Simulation summary

Q: What does GGA-PBEsol give for a $\mathrm{Pd_{Na}}^{0}$ center in Na$_{4}$Pd$_{3}$AuPb$_{4}$ (C222, orthorhombic) (24-atom supercell)?
A: The density of states within about 0.4 eV of the Fermi level is 0.393 states/eV per atom.

Q: What does GGA-PBEsol give for the (11$\bar{2}$0) facet of Pb$_{2}$CGe (R3m, rhombohedral) (6.2 Å thick film) (remark: doubtful: it includes the strain energy of another functional's geometry)?
A: The surface energy is -0.19 J/m2.

Q: What does GGA-PBEsol give for HfNiGe$_{2}$ (Pmn2$_{1}$, orthorhombic)?
A: The density of states within about 0.2 eV of the Fermi level is 0.383 states/eV per atom.

Q: What does GGA-PBEsol give for TiWAl$_{4}$ (Amm2, orthorhombic)?
A: The density of states within about 0.4 eV of the Fermi level is 0.580 states/eV per atom.

Task: estimate the r²SCAN result for the (11$\bar{2}$0) facet of SrZn$_{2}$N$_{2}$ (P$\bar{3}$m1, trigonal) (5.4 Å thick film).
Answer: ionization energy 3.41 eV

Q: What does GGA-PBEsol give for the (001) facet of CoPd (C2/m, monoclinic) (8.7 Å thick film)?
A: The work function is 4.89 eV.

Q: What does GGA-PBE give for the (11-20) surface of LaAlH6 (R-3m) (6.4 Å film)?
A: The calculated band gap is 2.45 eV.

Q: What does GGA-PBEsol give for the (11-20) surface of Al2PAs (R3m) (9.9 Å film)?
A: The mean distance to the nearest neighbour is 2.372 Å, the distance between the film's outermost nuclei is 8.494 Å and the shortest distance between two atoms is 2.323 Å.

Q: What does r²SCAN give for the (10$\bar{1}$0) facet of ordered Mg$_{0.5}$Zn$_{0.5}$Se (R$\bar{3}$m, rhombohedral) (7.7 Å thick film)?
A: The electron affinity is 4.49 eV.

Q: What does r²SCAN give for a two-dimensional (2D) nanosheet of ZrMoSe$_{2}$Te$_{2}$ (Pm, monoclinic) (layer count 2)?
A: The work function is 4.98 eV.

Q: What does GGA-PBEsol give for In5AlAs2P4 (Pmm2)?
A: The volume is 25.4 Å³/atom.

Q: What does r²SCAN give for the (010) facet of TaNb$_{2}$CN$_{2}$ (Immm, orthorhombic) (8.8 Å thick film) (remark: doubtful: it includes the strain energy of another functional's geometry)?
A: The surface energy is 1.18 J/m2.